First-principles data

compound & space group & case & method & remark & result \\
\hline
monoclinic Pd₃Fe & C2/m & - & DFT (PBEsol) & - & volume 14 Å^3/atom \\
orthorhombic Pb₂TiSnO₆ & Pmm2 & +1.5% (100) biaxial strain & revPBE & - & average electron effective mass 0.57 m_0 \\
monoclinic ordered Cd₀.₅Zn₀.₅MnSe₂ & Pm & +3% biaxial strain parallel to (100), zero out-of-plane strain & DFT (PBE) & - & calculated minimum vertical band gap 0.744 eV \\
monoclinic ordered Bi₂S₁.₅Te₁.₅ & Cm & +2.4% (100) biaxial strain & PBE+D3(BJ) & - & average electron effective mass 0.28 m_0 \\
hexagonal TiB₂ & - & strained +3.38% in shear between [0001] and [1-100] & DFT (PBEsol) & - & minimum optical phonon frequency ω_min at the Γ point (imaginary modes negative) 492.6 1/cm \\
tetragonal IrAl₂ & P4/mmm & - & DFT (PBE) & without LO-TO splitting & highest phonon wavenumber at q = 0 (without LO–TO splitting) 368 1/cm \\
tetragonal CoFeSe₂ & P-4m2 & - & rev-vdW-DF2 & - & average Fermi velocity 3.450 10⁵ m/s \\
orthorhombic HfZrNbN₃ & Imm2 & uniaxial strain ε = +2% along [100] & PET-MAD-S 1.6 (machine-learned potential) & - & energy relative to the unstrained structure 3.304 meV/atom; uniaxial stress (+ tensile, − compressive) 4.632 GPa \\